Computed values

GGA-PBE gives YCo₂Au₂As₂ (yttrium cobalt gold arsenide) in Pm (remark: doubtful: it includes the strain energy of another functional's geometry) a ΔHf of -0.30 eV/atom.
MACE-MPA-0 (machine-learned potential) predicts that thallium vanadium sulfide (Tl₃VS₄) in I4̄3m has a ΔHf of -0.62 eV/atom.